Calculated properties

At the SCAN level, Mo1 Ta1 [Pm-3m, No. 221] shows a density of electronic states g(E) within roughly 0.4 eV on either side of the Fermi level of 0.634 states/eV per atom, a Drude ħω_p (rms average over x, y and z) of 8.316 eV and a ρ$_{0λ}$ averaged over transport directions of 6.692 10⁻¹⁶ Ω m².

According to GGA-PBEsol, ordered Hf$_{0.25}$Ti$_{0.75}$Si [Pm, No. 6] has a density of electronic states g(E) within roughly 0.4 eV on either side of the Fermi level of 0.378 states/eV per atom.